DFT results

Compound	Symmetry	System	Theory	Average DOS within approximately ±0.4 eV of the Fermi level [states/eV per atom]	Total magnetization of the cell [μB]	max. atomic spin moment ms [μB]
rhombohedral CoPt₂Al₄	R-3m	neutral Alᵢ defect, 28-atom supercell	LDA+SOC	0.354	0.002	0.003